Simulation summary

r²SCAN gives C$_{\mathrm{P}}$ (next to 1 Ga and 3 In) in orthorhombic InGa$_2$P$_3$ (space group Pmn2$_1$, no. 31) (1 in 12) an energy of substitution of 2.92 eV. GGA-PBEsol gives Cd$_{\mathrm{Si}}$ (6-fold site) in benitoite-type BaSi$_4$O$_9$ (1 in 8) an energy of substitution of 9.23 eV. GGA-PBEsol gives I$_{\mathrm{Te}}$ (site 3 of 4) in monoclinic Hg$_2$Zn$_3$SeTe$_4$ (space group Cm, no. 8) (1 in 12) an energy of substitution of 0.58 eV. GGA-PBEsol predicts that Mg$_{\mathrm{Ca}}$ in hexagonal CaIn$_2$Bi$_2$ (space group P6$_3$/mmc, no. 194) (1 in 6) has an energy of substitution of 1.60 eV. r²SCAN gives a vanadium substitutional on Ti (site 2 of 2) in monoclinic Ca$_3$LaTi$_4$O$_{12}$ (space group Pm, no. 6) (1 in 8) an energy of substitution of 1.44 eV. GGA-PBEsol gives Al$_{\mathrm{In}}$ (site 3 of 3) in tetragonal NiIn$_6$ (space group P4/mmm, no. 123) (1 in 24) (remark: doubtful: the cells may differ in a second way, such as a distortion that only some of them made, so their differences needn't come from the stated change) an energy of substitution of 0.00 eV. PET-OMat-S (machine-learned potential) predicts that Te substituting for S (next to 2 Cd and 2 Hg) in Cd2HgZnS4 (space group P-4m2) (1 in 16) has an energy of substitution of 0.49 eV. HSE06+D3(BJ) predicts that S$_{\mathrm{Se}}$ (next to 1 Bi and 5 Sb) in triclinic Bi$_2$Sb$_4$Se$_3$Te$_6$ (space group P1, no. 1) (1 in 6) (remark: doubtful: it includes the strain energy of another functional's geometry) has an energy of substitution of -0.01 eV.